| crystal | case | theory | remark | E_A (Arrhenius) for volatile product desorption at 250 °C [eV] | log10(k_des/s⁻¹) of the gaseous product at 250 °C |
|---|---|---|---|---|---|
| amorphous Al2O3 surface with an OH density of 7.2 nm⁻² | reaction [C5H7O2]* + Mo(cht)(CO)3 → [C5H7O2]Mo(cht)(CO)2* + CO (Mo(cht)(CO)3 = tricarbonyl(cycloheptatriene)molybdenum) at a full inhibitor layer of acetylacetone (enol) (bound by Hacac + OH* → C5H7O2* + H2O; 3.6 per nm²), 1.11 nm² supercell, gas pressure 10 Pa | transition-state theory on rev-vdW-DF2//r²SCAN+rVV10 | not checked against measurements; one patch of a glass that a learned potential made; the separated products may be too high; the slab has a lower form; with estimated vibrations | 0.43 | 10.2 |
| amorphous HfO2 surface with an OH density of 6.7 nm⁻² | reaction O-H* + HfI4 → O-HfI3* + HI at a full inhibitor layer of acetylacetone (enol) (bound by Hacac + OH* → C5H7O2* + H2O; 3.3 per nm²), 1.19 nm² supercell, gas pressure 10 Pa | transition-state theory on HSE06-D3(BJ)//r²SCAN+rVV10 | not checked against measurements; a surface atom is drawn up, over an unknown barrier; one patch of a glass that a learned potential made; with estimated vibrations | 0.46 | 11.0 |
| amorphous Si3N4 with 4.3 NH2 and 4.3 NH per nm² | reaction C5H7O2* + H2 → Hacac + H* at a full inhibitor layer of acetylacetone (enol) (bound by Hacac + NH2* → C5H7O2* + NH3; 3.4 per nm²), 1.16 nm² cell, gas at 10 Pa | transition-state theory on rev-vdW-DF2//r²SCAN+rVV10 | r2SCAN+rVV10 missed its lab check on layers' densities and losses; its edge-sharing tetrahedra may be unusually reactive; one patch of a glass that a learned potential made; the slab has a lower form | 0.49 | 12.4 |
| amorphous SiO2 with 4.1 OH per nm², carrying the product of O-H* + Ru(dmpd)2 → O-Ru(dmpd)* + Hdmpd | reaction Ru(dmpd)* + H2 → RuH* + Hdmpd, 1.45 nm² supercell, gas pressure 10 Pa | transition-state theory on optB88-vdW//r²SCAN+rVV10 | not checked against measurements; one patch of a glass that a learned potential made; the precursor's own reaction is doubtful; the slab has a lower form | 2.98 | -8.0 |